Within r2SCAN on HSE06 geometries, the Cl_O–Va_O pair in m-ZrO2 (charge 0, spin 1/2, on the O site with 3 Zr at a mean 2.09 Å and the O site with 3 Zr at a mean 2.09 Å, about C1 symmetry, nucleus: Zr with 6 O at 2.03 to 2.32 Å, 4.01 Å from the atom with the most spin) (remark: not checked against measurements; the sign means little, as η is near 1) is found to have a CQ(⁹¹Zr) of -42.2 MHz. The point defect Zn_Hf in ordered Hf0.5Zr0.5O2 in #7 (polar orthorhombic phase, Hf and Zr in alternate (001) planes, charge -1, spin 1/2, about C1 symmetry, nucleus: Zr with 7 O at 2.01 to 2.28 Å, 2.28 Å from the atom with the most spin) was studied in r2SCAN on HSE06 geometries (remark: this charge is never the stable one), where its CQ(⁹¹Zr) equals -34.1 MHz and its spin density integrated over the atom's Voronoi cell equals -0.011 electrons.